{"compound": "CaAu3B", "space_group": "P-6m2", "method": "r²SCAN+SOC", "computed bandgap [eV]": 0.00}
{"compound": "NbRhCo4", "space_group": "F-43m", "method": "HISS", "computed bandgap [eV]": 0.00}
{"compound": "ordered InTe0.5S0.5", "space_group": "Pmn21", "method": "HSE12", "computed bandgap [eV]": 1.40}
{"compound": "ordered Mg0.75Zn0.25Te", "space_group": "Pmm2", "method": "HSE06", "computed bandgap [eV]": 2.85}
{"compound": "Ca4BiTe2Br", "space_group": "I4/mmm", "system": "0.5 GPa", "method": "LDA", "computed bandgap [eV]": 0.71}
{"compound": "HfTaNbC3", "space_group": "Imm2", "method": "HSE06", "computed bandgap [eV]": 0.00}
{"compound": "R-12 (CCl2F2)", "space_group": "Fdd2", "method": "HSE06+D3(BJ)", "computed bandgap [eV]": 7.44}
{"compound": "ordered ZnSe0.5Te0.5", "space_group": "P3m1", "measured": "ZnSe0.5Te0.5 (alloy, F-43m): band gap = 2.3 eV", "method": "PBEsol", "computed bandgap [eV]": 0.49}
{"compound": "Eu2Cu2SiGe", "space_group": "P-6m2", "method": "HSE06", "remark": "doubtful: it relaxed to a cell whose proportions differ from the given one's by over 8%", "computed bandgap [eV]": 0.00}
{"compound": "Hf2CuAg", "space_group": "Cmm2", "method": "HSE06", "computed bandgap [eV]": 0.00}
{"compound": "MnRh2Al3", "space_group": "P4/mmm", "method": "HISS", "computed bandgap [eV]": 0.00}
{"compound": "Bi2S2Se", "space_group": "Immm", "method": "HSE06", "computed bandgap [eV]": 1.26}